Calculated properties

| crystal | system | method | remark | relative energy (wurtzite phase = 0) [meV per formula unit] |
|---|---|---|---|---|
| Al₀.₇₅Sc₀.₂₅N in the NaCl (B1) structure with 18.8% titanium on the metal sites and compensating metal vacancies on 6.25% of them | stress-free, one quasi-random Al24Sc12Ti9N48 cell | r2SCAN | the same calculation in r2SCAN+rVV10 missed its lab check | 16.0 |
| layered hexagonal phase of ZnO with a magnesium cation fraction of 33.3%, constrained to stay flat | stress-free, one quasi-random Zn32Mg16O48 cell | r2SCAN | not checked against measurements | 53.7 |
| sphalerite-type Al₀.₆₇Sc₀.₃₃N with Si occupying 6.25% of the cation sublattice and compensating vacancies occupying 2.08% of it | stress-free, one quasi-random Al28Sc16Si3N48 cell | r2SCAN | not checked against measurements | 99.9 |
| In-doped zinc-blende AlN (8.33% of cations replaced) | stress-free, one quasi-random Al44In4N48 cell | r2SCAN+rVV10 | not checked against measurements | 39.9 |